rearranged form of fluorinated wurtzite ZnO(10-10), with F, recoil ejection of O from the surface, T = 0 K, cell area A = 1.34 nm², outward recoil ⊥ surface, O bound to 4 substrate Zn atoms, height −1.75 Å relative to the topmost atom | HSE06 on r2SCAN geometries (remark: not checked against measurements) | ΔE for removal of neutral O to infinity (all atoms frozen) 6.73 eV